Ga6AlP3As4 (space group Cm), Cd substituting for Ga (site 3 of 6), 1 in 18 by r2SCAN -> substitutional energy 1.38 eV
Ge4Si3 (space group Cm), In substituting for Ge (site 6 of 8), 1 in 24 by LDA (remark: doubtful: it includes the strain energy of another functional's geometry) -> substitutional energy 0.70 eV